DFT results

[r2SCAN ΔSCF on r2SCAN+rVV10 geometries] hydroxylated m-HfO2(-111) surface with terminal OH, bridging OH and H2O coverages of 2.3, 2.3 and 2.3 nm⁻², surface Hf atom (bonded to 6 O, and to O of the adsorbate; 1.9 Å below the adsorbate-free surface's top heavy atom) beside reacted HCOOH (split into CHO2 (on Hf) and H (on O)), areal coverage of 0.76 per square nanometer (remark: its lab check passed, but had no case like this; other products may be lower; less sure for a transition metal in a compound): Hf 4f7/2 binding energy shift relative to the substrate peak = 0.24 eV, initial-state component of the Hf 4f7/2 binding energy shift with respect to the substrate line = 0.08 eV, Hf 4f7/2 core-level shift from the substrate line (final-state part only) = 0.16 eV